| crystal | space group | method | remark | enthalpy of mixing ΔH_mix from the Cmmm end members V5Al and Ti5Al [meV atom⁻¹] |
|---|---|---|---|---|
| orthorhombic Ti2V3Al | Amm2 | r2SCAN meta-GGA | doubtful: the cell and its end members may not have kept one structure | 34.91 |